Computed values

- GeSi$_5$C$_6$ (P3m1, trigonal): PBE electron effective mass m* 0.30 mₑ
- Mg$_2$SSe (R3m, rhombohedral): LDA bulk modulus K 56 GPa
- ZnBaCO$_3$F$_2$ (P6$_3$/m, hexagonal), (10$\bar{1}$0) plane strained biaxially by -1.5%: PET-OMat-S (machine-learned potential) E$_{strain}$ 1.639 meV per atom, mean in-plane stress σ$_∥$ (positive = tensile) -1.356 GPa
- HfGeSi$_2$O$_8$ (P3m1, trigonal): r²SCAN electron effective mass m* 0.67 mₑ